Simulation summary

crystal; case; method; remark; result
bare TiN(100); "reaction [C6H5S]* + Mo(CO)6 → [C6H5S]Mo(CO)5* + CO at a full inhibitor layer of benzenethiol (bound by PhSH → C6H5S* + ½ H2; 2.8 per nm²), 1.78 nm² cell, gas at 10 Pa"; transition-state theory on r²SCAN+rVV10; "not checked against measurements; an unconfirmed saddle; its electronic state is in doubt; with estimated vibrations"; "Arrhenius Ea of the reaction from the adsorbed state at 250 °C 1.09 eV; log10 of the attempt frequency for reaction from the adsorbed state in s⁻¹ at 250 °C 10.6; decadic logarithm of the rate coefficient in s⁻¹ for reaction out of the adsorbed state at 250 °C 0.1"
bare W(110) slab; "reaction [C2H6N]* + WF6 → F* + [C2H6N]WF5 at a full inhibitor layer of bis(dimethylamino)dimethylsilane (bound by SiMe2(NMe2)2 → SiC4H12N* + C2H6N*; 1.3 per nm²), 1.48 nm² slab cell, gas phase at 10 Pa"; transition-state theory on optB88-vdW//r²SCAN+rVV10; "not checked against measurements; a lower path may exist; an unconfirmed saddle; other bonds change too; with estimated vibrations"; "Arrhenius Ea of the reaction from the adsorbed state at 400 °C 0.36 eV; decadic logarithm of the rate coefficient in s⁻¹ for reaction out of the adsorbed state at 400 °C 10.6; log10 of the back-reaction rate constant in s⁻¹ at 400 °C 10.2; log10 of the reaction probability per impingement at T = 400 °C -3.1"
amorphous MoO3 with 4.1 OH per nm² (a model of molybdenum's native oxide), carrying the product of Mo(MeCp)(CO)2(NO) → Mo(MeCp)(CO)(NO)* + CO; reaction Mo(MeCp)(CO)(NO)* + H2 → MoH(CO)(NO)* + MeCpH, 1.46 nm² cell, gas at 10 Pa; transition-state theory on rev-vdW-DF2//r²SCAN+rVV10; "not checked against measurements; a higher saddle may lie on the way; a lower path may exist; a spin crossing wasn't calculated; one patch of a glass that a learned potential made; the precursor's own reaction is doubtful"; "Arrhenius Ea of the reaction from the adsorbed state at 250 °C 1.63 eV; decadic logarithm of the rate coefficient in s⁻¹ for reaction out of the adsorbed state at 250 °C -4.1; log10 of the back-reaction rate constant in s⁻¹ at 250 °C 4.0; log10 of the reaction probability per impingement at T = 250 °C -17.4"
amorphous Si3N4 with 4.3×10¹⁴ cm⁻² NH2 and 4.3×10¹⁴ cm⁻² NH; "reaction N-H* + Hf(NMe2)4 → N-Hf(NMe2)3* + HNMe2 (Hf(NMe2)4 = tetrakis(dimethylamido)hafnium) at a full inhibitor layer of pinacolborane (bound by HBpin + H* → BC6H12O2* + H2; 1.7 per nm²), 1.16 nm² slab cell, gas phase at 10 Pa"; transition-state theory on HSE06-D3(BJ)//r²SCAN+rVV10; "not checked against measurements; its edge-sharing tetrahedra may be unusually reactive; one patch of a glass that a learned potential made; the slab has a lower form; with estimated vibrations"; "Arrhenius Ea of the reaction from the adsorbed state at 250 °C 1.46 eV; decadic logarithm of the rate coefficient in s⁻¹ for reaction out of the adsorbed state at 250 °C -7.1; log10 of the back-reaction rate constant in s⁻¹ at 250 °C 10.5; log10 of the reaction probability per impingement at T = 250 °C -18.7"
non-crystalline SiO2 with 4.1 surface OH groups per square nanometer; "reaction O-H* + AlHMe2 → O-AlHMe* + CH4 (AlHMe2 = hydridodimethylaluminium) at a full inhibitor layer of (dimethylamino)trimethylsilane (bound by SiMe3(NMe2) + H* → SiC3H9* + C2H7N; 2.8 per nm²), less one molecule per cell,, 1.45 nm² slab cell, gas phase at 10 Pa"; transition-state theory on HSE06-D3(BJ)//r²SCAN+rVV10; "not checked against measurements; one patch of a glass that a learned potential made; the slab has a lower form; with estimated vibrations"; "Arrhenius Ea of the reaction from the adsorbed state at 250 °C 0.71 eV; decadic logarithm of the rate coefficient in s⁻¹ for reaction out of the adsorbed state at 250 °C 6.4; log10 of the back-reaction rate constant in s⁻¹ at 250 °C -10.7; Arrhenius activation energy of the gaseous product's desorption step, 250 °C 0.11 eV; 250 °C desorption rate constant of the gaseous product, as log10(k/s⁻¹) 11.9; log10 of the reaction probability per impingement at T = 250 °C -3.6"
non-crystalline HfO2 with 6.7 surface OH groups per square nanometer; "reaction [C7H8N]* + HfCl4 → Cl* + [C7H8N]HfCl3 at a full inhibitor layer of p-toluidine (bound by toluidine + OH* → C7H8N* + H2O; 4.2 per nm²), 1.19 nm² slab cell, gas phase at 10 Pa"; transition-state theory on HSE06-D3(BJ)//r²SCAN+rVV10; "not checked against measurements; an unconfirmed saddle; one patch of a glass that a learned potential made; with estimated vibrations"; "Arrhenius Ea of the reaction from the adsorbed state at 250 °C 1.15 eV; decadic logarithm of the rate coefficient in s⁻¹ for reaction out of the adsorbed state at 250 °C 0.0; log10 of the back-reaction rate constant in s⁻¹ at 250 °C 2.9; log10 of the reaction probability per impingement at T = 250 °C -12.8"
bare Mo(110) slab; "reaction [C6H5N]H* + Al(iBu)3 → [C6H5N]Al(iBu)2* + isobutane (Al(iBu)3 = triisobutylaluminium) at a full inhibitor layer of aniline (bound by aniline → C6H6N* + ½ H2; 2.6 per nm²), 1.54 nm² slab cell, gas phase at 10 Pa"; transition-state theory on optB88-vdW//r²SCAN+rVV10; "not checked against measurements; with estimated vibrations"; "Arrhenius Ea of the reaction from the adsorbed state at 250 °C 1.04 eV; decadic logarithm of the rate coefficient in s⁻¹ for reaction out of the adsorbed state at 250 °C 1.9; log10 of the back-reaction rate constant in s⁻¹ at 250 °C -5.1; Arrhenius activation energy of the gaseous product's desorption step, 250 °C 0.65 eV; 250 °C desorption rate constant of the gaseous product, as log10(k/s⁻¹) 9.9; log10 of the reaction probability per impingement at T = 250 °C -5.9"
Si(110), with one H on each top Si atom; reaction Si-H* + GeCl4 → Si-Cl* + GeHCl3, 1.25 nm² cell, gas at 10 Pa; transition-state theory on optB88-vdW//r²SCAN+rVV10; r2SCAN+rVV10 missed its lab check on sticking probabilities; "Arrhenius Ea of the reaction from the adsorbed state at 250 °C 1.62 eV; decadic logarithm of the rate coefficient in s⁻¹ for reaction out of the adsorbed state at 250 °C -3.5; log10 of the back-reaction rate constant in s⁻¹ at 250 °C -7.8; log10 of the reaction probability per impingement at T = 250 °C -16.2"
non-crystalline Al2O3 with 7.2 surface OH groups per square nanometer; "reaction WF6 → WF5* + F* at a full inhibitor layer of bis(dimethylamino)dimethylsilane (bound by SiMe2(NMe2)2 + H* → SiC4H12N* + C2H7N; 1.8 per nm²), 1.11 nm² slab cell, gas phase at 10 Pa"; transition-state theory on rev-vdW-DF2//r²SCAN+rVV10; "not checked against measurements; from a constrained structure, not a true saddle; one patch of a glass that a learned potential made; other bonds change too; the slab has a lower form; the top may be a constrained point on the way into the layer; with estimated vibrations"; "Arrhenius Ea of the reaction from the adsorbed state at 400 °C 0.25 eV; decadic logarithm of the rate coefficient in s⁻¹ for reaction out of the adsorbed state at 400 °C 8.8; log10 of the reaction probability per impingement at T = 400 °C -5.5"
bare Ir(111) slab; "reaction Ru(EtCp)2 → C14H17Ru* + H* (by C-H scission; Ru(EtCp)2 = bis(ethylcyclopentadienyl)ruthenium) at a full inhibitor layer of (dimethylamino)trimethylsilane (bound by SiMe3(NMe2) → SiC5H14N* + ½ H2; 1.9 per nm²), 1.59 nm² slab cell, gas phase at 10 Pa"; transition-state theory on r²SCAN+rVV10; "not checked against measurements; with estimated vibrations"; "Arrhenius Ea of the reaction from the adsorbed state at 250 °C 1.24 eV; log10 of the attempt frequency for reaction from the adsorbed state in s⁻¹ at 250 °C 12.1; decadic logarithm of the rate coefficient in s⁻¹ for reaction out of the adsorbed state at 250 °C 0.1; log10 of the back-reaction rate constant in s⁻¹ at 250 °C 6.5; log10 of the reaction probability per impingement at T = 250 °C -10.6"
bare Cu(100) slab; "reaction MoCl5 → MoCl5* (between the inhibitors) at a full inhibitor layer of butanethiol (bound by BuSH → C4H9S* + ½ H2; 5.9 per nm²), less one molecule per cell,, 1.01 nm² slab cell, gas phase at 10 Pa"; transition-state theory on r²SCAN+rVV10; "not checked against measurements; from a constrained structure, not a true saddle; the adsorbed precursor is ionized, so this holds only at about one per cell; the inhibitors move aside, over an unknown barrier; the reference layer relaxed to a lower form; the top may be a constrained point on the way into the layer; with estimated vibrations"; "Arrhenius Ea of the reaction from the adsorbed state at 400 °C 0.53 eV; log10 of the attempt frequency for reaction from the adsorbed state in s⁻¹ at 400 °C 12.2; decadic logarithm of the rate coefficient in s⁻¹ for reaction out of the adsorbed state at 400 °C 8.2; log₁₀ of the forward reaction rate per surface site (s⁻¹) at 400 °C, back reaction ignored 4.1"
bare Ru(0001) slab; "reaction NiCp2 → Ni(C5H5)* + C5H5* (NiCp2 = bis(cyclopentadienyl)nickel) at a full inhibitor layer of aniline (bound by aniline → C6H6N* + ½ H2; 1.9 per nm²), less one molecule per cell,, 1.57 nm² slab cell, gas phase at 10 Pa"; transition-state theory on optB88-vdW//r²SCAN+rVV10; "not checked against measurements; a higher saddle may lie on the way; from a constrained structure, not a true saddle; with estimated vibrations"; "Arrhenius Ea of the reaction from the adsorbed state at 250 °C 0.23 eV; decadic logarithm of the rate coefficient in s⁻¹ for reaction out of the adsorbed state at 250 °C 11.5; log10 of the back-reaction rate constant in s⁻¹ at 250 °C 2.1; log10 of the reaction probability per impingement at T = 250 °C 0.0"
hydroxylated hexagonal La2O3(0001) slab with a surface OH concentration of 10.0 nm⁻²; "reaction [C4H9S]* + Hf(NMe2)4 → NMe2* + [C4H9S]Hf(NMe2)3 (Hf(NMe2)4 = tetrakis(dimethylamido)hafnium) at a full inhibitor layer of butanethiol (bound by BuSH + OH* → C4H9S* + H2O; 5.8 per nm²), less one molecule per cell,, 1.20 nm² slab cell, gas phase at 10 Pa"; transition-state theory on optB88-vdW//r²SCAN+rVV10; "not checked against measurements; from a constrained structure, not a true saddle; other bonds change too; the slab has a lower form; the surface has many forms, and lower ones may exist; with estimated vibrations"; "Arrhenius Ea of the reaction from the adsorbed state at 250 °C 4.35 eV; decadic logarithm of the rate coefficient in s⁻¹ for reaction out of the adsorbed state at 250 °C -34.7; log10 of the reaction probability per impingement at T = 250 °C -45.2"
wurtzite-type CoO(0001) surface with a bridging OH coverage of 5.7 nm⁻² (model of the native oxide of Co); reaction Ru(PhEt)(Et-chd) → Ru(PhEt)* + Et-chd (Ru(PhEt)(Et-chd) = (1-ethyl-1,4-cyclohexadiene)(ethylbenzene)ruthenium), 1.40 nm² slab cell, gas phase at 10 Pa; transition-state theory on r²SCAN+rVV10; "this method missed its lab check on sticking probabilities; a lower path may exist; crowded by its periodic images"; "Arrhenius Ea of the reaction from the adsorbed state at 250 °C 1.33 eV; log10 of the attempt frequency for reaction from the adsorbed state in s⁻¹ at 250 °C 13.7; decadic logarithm of the rate coefficient in s⁻¹ for reaction out of the adsorbed state at 250 °C 0.9"
Cu2O(100) (5.6 bridging OH/nm², a model of copper's native oxide) after O-H* + WF6 → O-WF5* + HF, with its product in place; reaction WF5* + H2 → WHF4* + HF, 1.43 nm² slab cell, gas phase at 10 Pa; transition-state theory on HSE06-D3(BJ)//r²SCAN+rVV10; "not checked against measurements; the path was followed in a higher electronic state"; "Arrhenius Ea of the reaction from the adsorbed state at 250 °C 1.59 eV; decadic logarithm of the rate coefficient in s⁻¹ for reaction out of the adsorbed state at 250 °C -5.2; log10 of the back-reaction rate constant in s⁻¹ at 250 °C 10.9; log10 of the reaction probability per impingement at T = 250 °C -17.9"
dimerized Ge(100)-(2×1) surface saturated with one H atom per dimer atom; reaction aniline → NHPh* + H* (by N-H scission), 1.28 nm² slab cell, gas phase at 10 Pa; transition-state theory on optB88-vdW//r²SCAN+rVV10; r2SCAN+rVV10 missed its lab check on sticking probabilities; "Arrhenius Ea of the reaction from the adsorbed state at 250 °C 0.98 eV; decadic logarithm of the rate coefficient in s⁻¹ for reaction out of the adsorbed state at 250 °C 2.0; log10 of the back-reaction rate constant in s⁻¹ at 250 °C 6.4; log₁₀ of the forward reaction rate per surface site (s⁻¹) at 250 °C, back reaction ignored -6.1"
bare Co(0001) slab; "reaction [C4H9O3P]H* + MoO2Cl2 → [C4H9O3P]MoOCl2(OH)* at a full inhibitor layer of butylphosphonic acid (bound by BuPO3H2 → PC4H10O3* + ½ H2; 5.4 per nm²), less one molecule per cell,, 1.47 nm² slab cell, gas phase at 10 Pa"; transition-state theory on r²SCAN+rVV10; "not checked against measurements; from a constrained structure, not a true saddle; the top may be a constrained point on the way into the layer; with estimated vibrations"; "Arrhenius Ea of the reaction from the adsorbed state at 400 °C 0.62 eV; log10 of the attempt frequency for reaction from the adsorbed state in s⁻¹ at 400 °C 12.2; decadic logarithm of the rate coefficient in s⁻¹ for reaction out of the adsorbed state at 400 °C 7.5; log10 of the back-reaction rate constant in s⁻¹ at 400 °C 1.6; log₁₀ of the forward reaction rate per surface site (s⁻¹) at 400 °C, back reaction ignored -1.0"